| formula | method | remark | result |
|---|---|---|---|
| InGaAs (6.25% In)/In<sub>0.0625</sub>Al<sub>0.375</sub>Ga<sub>0.5625</sub>As interface, (001) orientation, at the in-plane lattice constant of GaAs | HSE06+SOC | - | electron barrier from the first layer into the second 0.346 eV; hole barrier from the first layer into the second 0.201 eV; calculated first layer's gap 1.19 eV; calculated second layer's gap 1.74 eV |
| InAlP (87.5% In)/InAsP (62.5% P) interface, (001) orientation, at the in-plane lattice constant of InP | HSE06+SOC | - | electron barrier from the first layer into the second -0.342 eV; hole barrier from the first layer into the second -0.275 eV; calculated first layer's gap 1.57 eV; calculated second layer's gap 0.956 eV |
| LaGaO<sub>3</sub>/SrSnO<sub>3</sub> interface, (001) orientation, at the in-plane lattice constant of KTaO<sub>3</sub> | a dielectric-dependent hybrid+SOC | this method failed a lab check: barrier for electrons | electron barrier from the first layer into the second -1.63 eV |
| HgZnSe (56.25% Hg)/HgCdS (56.25% Hg) interface, (001) orientation, at the in-plane lattice constant of InP | HSE06+SOC | - | electron barrier from the first layer into the second -0.0804 eV; hole barrier from the first layer into the second 0.434 eV; calculated first layer's gap 0.690 eV; calculated second layer's gap 1.04 eV |
| InPSb (31.25% Sb)/GaAsSb (31.25% Sb) interface, (001) orientation, at the in-plane lattice constant of InP | HSE06+SOC | - | electron barrier from the first layer into the second 0.0391 eV; calculated second layer's gap 0.628 eV |
| β-In0.5Ga1.5O3/β-In0.25Ga1.75O3 on β-In0.5Ga1.5O3(001) | a dielectric-dependent hybrid+SOC | - | electron barrier from the first layer into the second 0.0682 eV; calculated first layer's gap 4.40 eV; calculated second layer's gap 4.50 eV |
| β-(Al<sub>0.75</sub>In<sub>0.25</sub>)<sub>2</sub>O<sub>3</sub>/β-Al<sub>0.5</sub>In<sub>0.5</sub>GaO<sub>3</sub> interface, (001) orientation, at the in-plane lattice constant of β-Ga<sub>2</sub>O<sub>3</sub> | a dielectric-dependent hybrid+SOC | - | electron barrier from the first layer into the second -0.821 eV; calculated first layer's gap 6.11 eV; calculated second layer's gap 4.81 eV |
| In<sub>0.625</sub>Al<sub>0.1875</sub>Ga<sub>0.1875</sub>As/In<sub>0.4375</sub>Al<sub>0.375</sub>Ga<sub>0.1875</sub>As<sub>0.5</sub>P<sub>0.5</sub> interface, (001) orientation, at the in-plane lattice constant of InP | HSE06+SOC | - | electron barrier from the first layer into the second 0.482 eV; hole barrier from the first layer into the second 0.219 eV; calculated first layer's gap 0.856 eV; calculated second layer's gap 1.56 eV |
| In<sub>0.1875</sub>Al<sub>0.8125</sub>As<sub>0.6875</sub>P<sub>0.3125</sub>/AlGaAs (56.25% Al) interface, (001) orientation, at the in-plane lattice constant of GaP<sub>0.875</sub>Sb<sub>0.125</sub> | HSE06+SOC | - | electron barrier from the first layer into the second 0.223 eV; hole barrier from the first layer into the second -0.254 eV; calculated first layer's gap 1.77 eV; calculated second layer's gap 1.74 eV |
| GaAs/Al0.25Ga0.75As0.875Sb0.125 on GaAs(001) | HSE06+SOC | - | electron barrier from the first layer into the second 0.207 eV; hole barrier from the first layer into the second -0.0875 eV; calculated first layer's gap 1.30 eV; calculated second layer's gap 1.42 eV |
| GaAsSb (18.75% Sb)/InGaP (37.5% In) interface, (001) orientation, at the in-plane lattice constant of GaAs | HSE06+SOC | - | electron barrier from the first layer into the second 0.234 eV; hole barrier from the first layer into the second 0.728 eV; calculated first layer's gap 0.989 eV; calculated second layer's gap 1.95 eV |
| AlGaAs (93.75% Al)/AlAs interface, (001) orientation, at the in-plane lattice constant of GaAs | HSE06+SOC | - | electron barrier from the first layer into the second -0.0365 eV; hole barrier from the first layer into the second 0.0397 eV; calculated first layer's gap 1.97 eV; calculated second layer's gap 1.97 eV |
| β-Ga<sub>2</sub>O<sub>3</sub>/β-Al<sub>0.75</sub>In<sub>0.25</sub>GaO<sub>3</sub> interface, (001) orientation, at the in-plane lattice constant of β-AlIn<sub>0.5</sub>Ga<sub>0.5</sub>O<sub>3</sub> | a dielectric-dependent hybrid+SOC | - | electron barrier from the first layer into the second 0.440 eV; calculated first layer's gap 4.89 eV; calculated second layer's gap 5.36 eV |
| Zn<sub>0.1875</sub>Mg<sub>0.8125</sub>Se<sub>0.625</sub>Te<sub>0.375</sub>/GaSb interface, (110) orientation, at the in-plane lattice constant of GaSb | HSE06+SOC | this method failed a lab check: barrier for electrons | electron barrier from the first layer into the second -0.252 eV |
| InAs0.75P0.25/InAs0.375P0.625 on InAs0.25P0.75(001) | HSE06+SOC | - | electron barrier from the first layer into the second 0.176 eV; hole barrier from the first layer into the second 0.206 eV; calculated first layer's gap 0.564 eV; calculated second layer's gap 0.945 eV |
| Si<sub>0.6875</sub>Ge<sub>0.21875</sub>Sn<sub>0.09375</sub>/SiGe (75% Ge) interface, (001) orientation, at the in-plane lattice constant of Si<sub>0.25</sub>Ge<sub>0.75</sub> | HSE06+SOC | - | electron barrier from the first layer into the second 0.288 eV; hole barrier from the first layer into the second -0.194 eV; calculated first layer's gap 0.831 eV; calculated second layer's gap 0.925 eV |